Fe<sub>2</sub>Zr<sub>2</sub>CSi<sub>2</sub> (100) (C2/m), 7.9 Å thick / PBEsol / surface energy γ: 3.0 J/m2
PdNiCu<sub>2</sub> (10-10) (R-3m), 4.5 Å thick / r²SCAN (remark: doubtful) / surface energy γ: 1.8 J/m2